DFT results

[r2SCAN on HSE06 geometries] ferroelectric orthorhombic hafnia, V_{Hf}-V_{O} pair, charge -3, spin 1/2, on the O site with 3 Hf at a mean 2.10 Å, about C1 symmetry, nucleus: Hf with 6 O at 2.01 to 2.24 Å, 3.5 Å from the atom with the most spin (remark: hardly checked against measurements for such a metal; the electron may be partly the host's own; the orbital term is left out, and may be large; the isotropic part lacks core polarization): isotropic ¹⁷⁷Hf hyperfine coupling a = 151 MHz, axial ¹⁷⁷Hf hyperfine coupling b (A∥ = a + 2b) = 12.0 MHz